Simulation summary

At the r2SCAN+rVV10 level, the band of the Hf-O stretch of O bonded to Hf and Si (mixed with the Si-O stretch of O bonded to Hf and Si; one mode per cell) at the reacting site after the step Hf-O-H* + SiH3(NiPr2) → Hf-O-SiH3* + HNiPr2 (earlier: HfCl4 binds at O-H and loses Cl as HCl, then H2O replaces the grafted group's Cl with OH, releasing HCl (three times)) on hydroxylated α-cristobalite SiO2(101) (single silanols, 4.9 OH/nm²) (1.6 nm² surface cell) (remark: the product may have lower forms; less sure, as it couples to atoms that were held) shows a contribution of the assigned motion to the band of 54 %.
According to r2SCAN+rVV10, the band of the wag of CH2 bonded to C and three Ru (2 modes per cell) at the reacting site after the step ZnEt* → Zn* + Et* (earlier: ZnEt2 dissociates at its bond to Et) on clean (0001) surface of ruthenium (1.0 nm² surface cell) (remark: the product may have lower forms) has a contribution of the assigned motion to the band of 68 %.